When Sn4P3 (tetratin triphosphide) in R-3m is calculated with GGA-PBE, the volume is 23.9 Å³/atom.
When Tl3SbBr6 in P2_1/c is calculated with GGA-PBE, the volume is 38.4 Å³/atom.
We ran r²SCAN on Li4NaNBr2 in R-3m and found that its volume is 16.5 Å³/atom.
We ran r²SCAN on NaTl3Mo2O8 in P-3m1 and found that its calculated band gap is 3.66 eV.